DFT-r2SCAN gives In2CuNi2 (P3m1) a lattice constant a of 4.240 Å, a unit-cell edge length c of 5.080 Å, a volumetric mass density of 8.621 g/cm^3, a mean nearest-neighbor separation of 2.487 Å and a shortest interatomic distance of 2.470 Å.

DFT-PBEsol predicts that the (11-20) facet of Ti2MgC (R3m) (4.6 Å thick film) has a D(E) averaged from about 0.2 eV below to about 0.2 eV above EF of 1.053 states/eV per atom.